rhombohedral intermetallic SrZn$_2$In (11-20) surface in R3m, 6.6 Å thin film by PET-OMat-S (machine-learned potential) → specific surface energy 0.57 J m⁻²
monoclinic magnesium cadmium bismuth selenide (Mg$_6$Cd$_9$BiSe$_{14}$) in Cm by DFT-HSE06 (remark: doubtful: a hybrid seldom loses a moment, so this one has probably kept a false state from its start) → calculated width of the largest electronic gap close to E$_F$ 1.043 eV, calculated ε(lowest unoccupied) − ε(highest occupied) 0.000 eV, maximum atom-resolved spin moment 0.000 μ_B
RuCuZn2 in P4/mmm, neutral Zn vacancy, 32-atom cell by rMS-RPBEl → density of electronic states g(E) within roughly 0.4 eV on either side of the Fermi level 0.450 states/eV per atom
tetragonal Ag$_2$SrBaTe$_2$F$_2$ in P4mm, S$_\text{Te}$ defect (site 2 of 2), site fraction 1/8 by DFT-r2SCAN → calculated width of the largest electronic gap close to E$_F$ 1.761 eV, calculated ε(lowest unoccupied) − ε(highest occupied) 1.761 eV